the gas-phase abstraction Rh(cod)Cp + F → Rh(cyclo[CH2CH2CHCHCH2CHCHCH])Cp + HF (cod: 1,5-cyclooctadiene) was studied in transition-state theory with Eckart tunneling on ωB97M-V//ωB97X-D3(BJ) (remark: not checked against measurements; in ωB97M-V at 300 °C it's limited by collisions, so only an upper bound; overstated, as the saddle lies below the reactants), where its log10 of the rate constant in cm³ molecule⁻¹ s⁻¹ (100 °C, high-pressure limit) equals -9.3, its log10 of the rate constant in cm³ molecule⁻¹ s⁻¹ (200 °C, high-pressure limit) equals -9.2, its log10 of the rate constant in cm³ molecule⁻¹ s⁻¹ (300 °C, high-pressure limit) equals -9.2 and its log10 of the rate constant in cm³ molecule⁻¹ s⁻¹ (400 °C, high-pressure limit) equals -9.2.
the vapor-phase oxidative addition (OA) step Ru(CO)3 + HF → RuHF(CO)3 was studied in transition-state theory with Eckart tunneling on PW6B95-D3(BJ)//ωB97X-D3(BJ) (remark: the same calculation in ωB97M-V missed its lab check on rates; overstated, as the saddle lies below the reactants; may be far slower at low pressure), where its log10 of the rate constant in cm³ molecule⁻¹ s⁻¹ (100 °C, high-pressure limit) equals -12.5, its log10 of the rate constant in cm³ molecule⁻¹ s⁻¹ (200 °C, high-pressure limit) equals -12.7, its log10 of the rate constant in cm³ molecule⁻¹ s⁻¹ (300 °C, high-pressure limit) equals -12.7 and its log10 of the rate constant in cm³ molecule⁻¹ s⁻¹ (400 °C, high-pressure limit) equals -12.7.